Simulation summary

With r2SCAN meta-GGA, we obtain for orthorhombic CaTiO₃ [#62] (gap: HSE06, wavelength: 589, thickness: 500) a calculated Kane energy at the minimum direct band gap of 0.56 eV.